Calculations on Ta2Cr2C3 (C2/m) with r²SCAN, from the Fermi surface yield an average plasma frequency of 2.42 eV.